First-principles data

Within DFT (r2SCAN), rhombohedral LaHfAs₂ (space group R-3m) is found to have an electronic DOS in a window of about ±0.2 eV centered on the Fermi energy of 0.382 states/eV per atom and an average Fermi velocity of 6.360 10⁵ m/s.
Within DFT (r2SCAN), In incorporated on the Al sublattice (In(Al)) in rhombohedral Sr₂PdZnAl₆ (space group R-3) (1-in-24 replacement) is found to have a substitution energy E_sub of 0.2 eV.
Within DFT (r2SCAN), Cd substituting for Al in Ti3Al (space group Pm-3n) (1 in 8) is found to have an electronic DOS in a window of about ±0.4 eV centered on the Fermi energy of 1.335 states/eV per atom.
A (110) thin film of MnFe₂PdNi₂ (~7 Å thick, indexed on the ordered crystal's axes) was studied in DFT-PBEsol, where its total magnetic moment per atom equals 1.8 μB per atom.
Within DFT (r2SCAN), the (110) surface of tetragonal NbPdGa (space group I4mm) (6.1 Å thick) is found to have an E_surf of 1.8 J/m².
orthorhombic Ru₅NiIr₅Co (space group Imm2) was studied in PET-OMat-S (machine-learned potential), where its transverse elastic wave velocity in the polycrystal equals 3.324 km/s and its Debye characteristic temperature from elastic data equals 458.8 K.
Within DFT (r2SCAN), cubic Sr₃Ni₄Ge₄ (space group I-43m) is found to have an electronic DOS in a window of about ±0.4 eV centered on the Fermi energy of 0.589 states/eV per atom.
orthorhombic TiCuB (space group Cmcm) was studied in MS1, where its electronic DOS in a window of about ±0.2 eV centered on the Fermi energy equals 0.336 states/eV per atom.
Within DFT (r2SCAN), the (11-20) surface of trigonal LaRuSbO₆ (space group P312) (7.9 Å thick) is found to have an ionization energy of 5.4 eV.
monoclinic ordered AlAs₀.₃₇₅Sb₀.₆₂₅ (space group Pm) was studied in hybrid DFT (HSE06), where its a-axis length equals 5.974 Å, its b-axis lattice constant equals 8.465 Å and its c-axis lattice parameter equals 8.473 Å.
Within DFT (r2SCAN), In incorporated on the Zn sublattice (In(Zn)) (site 2 of 2) in monoclinic HgZn₂Te₃ (space group Cc) (1-in-12 replacement) is found to have an a-axis length of 7.725 Å, a b-axis lattice constant of 13.38 Å, a c-axis lattice parameter of 7.714 Å, an average distance from the dopant site to its 4 nearest neighbors of 2.861 Å and a relative variation of the volume per atom of 2.286 %.
Within SCAN+rVV10, neutral antisite Zn on the S sublattice (Zn(S)) (next to 1 Mg and 3 Zn) in tetragonal ordered Mg₀.₁₂₅Cd₀.₁₂₅Zn₀.₇₅S (space group P-42m) (32-atom cell, μi = μi(pure element)) (remark: doubtful: it includes the strain energy of another functional's geometry) is found to have a defect formation enthalpy ΔHf of 5.3 eV.
Within hybrid DFT (HSE06), the (110) surface of orthorhombic In₂AlP₃ (space group Cmc2₁) (8.0 Å thick) is found to have a calculated energy gap of 2.5 eV.
Within HSE06+D3, B incorporated on the C sublattice (B(C)) (site 1 of 4) in orthorhombic pentafluorophenylsilver (space group Cmcm) (4.17% B doping) is found to have a calculated width of the largest electronic gap close to EF of 2.361 eV, a calculated HOMO-LUMO energy gap ΔEHL of 1.360 eV, a total spin moment ms of the cell of 1 μB and a max. atomic spin moment ms of 0.196 μB.
Mo incorporated on the Ga sublattice (Mo(Ga)) in tetragonal Ga₂S₂Te (space group I4₁md) (1-in-16 replacement) was studied in DFT (r2SCAN) (remark: doubtful: the run may have ended in a false, metastable or unconverged electronic or spin state), where its total spin moment ms of the cell equals 1 μB and its max. atomic spin moment ms equals 0.672 μB.
The (110) surface of tetragonal Ti₂NbCN₂ (space group I4/mmm) (8.6 Å thick) was studied in hybrid DFT (HSE06) (remark: doubtful: it includes the strain energy of another functional's geometry), where its E_surf equals 1.4 J/m².
monoclinic Mg₂ZnAl₃Sb₃Te₃ (space group Cm) was studied in DFT-PBEsol, where its hole effective mass (harmonic mean over directions) equals 0.200 mₑ, its Voigt–Reuss–Hill shear modulus equals 20.74 GPa, its E_VRH equals 54.14 GPa, its highest Γ-point phonon frequency of the simulation cell equals 306.4 1/cm, its ΔE_mix vs. R3m ZnAlSbTe and R3m MgAlSbTe equals 2.139 meV per atom and its ν_VRH equals 0.306.
Within hybrid DFT (HSE06), a neutral Sc-site vacancy (V(Sc)) in cubic ScHfPtPd (space group F-43m) (cell size N_atoms = 32) is found to have an electronic DOS in a window of about ±0.4 eV centered on the Fermi energy of 0.517 states/eV per atom.
Gd2Pd6In (space group P-3m1) was studied in LDA+U, where its calculated energy gap equals 0.0 eV.
Within PBEsol+SOC, the (010) surface of orthorhombic TiFeSi (space group Pnma) (7.7 Å thick) is found to have an electronic DOS in a window of about ±0.2 eV centered on the Fermi energy of 0.814 states/eV per atom, a max. atomic spin moment ms of 1.241 μB and a largest single-atom μ_orb (magnitude) of 0.041 μB.
Within DFT (LDA), orthorhombic Pb₃Se₂S (space group Cmcm) is found to have a mean atomic volume of 28 Å³/atom.
Within DFT (r2SCAN), tetragonal SrCu₄Ga₄ (space group I4/m) is found to have an electronic DOS in a window of about ±0.2 eV centered on the Fermi energy of 0.180 states/eV per atom.
Within MS0, Ba2CuWO6 (space group I4/mmm) (remark: doubtful: the run may have ended in a false, metastable or unconverged electronic or spin state) is found to have a max. atomic spin moment ms of 0.056 μB.
Within hybrid DFT (HSE06), As substituting for P in Zr5Sn3P (space group P63/mcm) (1 in 4) is found to have a substitution energy E_sub of 0.6 eV.
monoclinic CsVS₂ (space group C2/c) was studied in DFT (LDA) (remark: doubtful), where its spin polarization near EF equals -49.91 %.
The (100) surface of monoclinic LiBaGaP₂ (space group C2/m) (5.4 Å thick) was studied in HSE12, where its calculated energy gap equals 1.7 eV.
CoAuSn4 (space group R-3m) was studied in DFT (r2SCAN), where its mean atomic volume equals 22 Å³/atom.
Within r2SCAN+D3(BJ), the (100) surface of tetragonal CuGaAl (space group P4/nmm) (10.2 Å thick) (remark: doubtful) is found to have an electronic DOS in a window of about ±0.2 eV centered on the Fermi energy of 0.270 states/eV per atom.
tetragonal Ba₃Mg₂Zn (space group P4/mmm) was studied in DFT (r2SCAN), where its electronic DOS in a window of about ±0.4 eV centered on the Fermi energy equals 0.887 states/eV per atom.
Within hybrid DFT (HSE06), Sb substituting for S (site 2 of 3) in Bi3PS3 (space group P21/m) (1 in 12) is found to have a calculated HOMO-LUMO energy gap ΔEHL of 0.000 eV.
Within r2SCAN+SOC, Lu incorporated on the Sc sublattice (Lu(Sc)) in trigonal ScZrSnC (space group P-3m1) (1-in-8 replacement) (remark: doubtful: it includes the strain energy of another functional's geometry) is found to have a substitution energy E_sub of 0.2 eV.
Within LDA (VWN), YIn3N4 (space group Pm-3m) (remark: doubtful: the average over energy may be far from the value at the Fermi level itself, and can even change the other way) is found to have an electronic DOS in a window of about ±0.4 eV centered on the Fermi energy of 0.256 states/eV per atom.